Simulation summary

Formula & Space group & Theory & In$_{2}$Ga$_{2}$As$_{3}$Sb–In$_{2}$Al$_{2}$As$_{3}$Sb mixing energy (Pmm2 endmembers as reference) [meV atom⁻¹] \\
\hline
orthorhombic In$_{2}$AlGaAs$_{3}$Sb & Pmm2 & DFT-LDA & -8.669 \\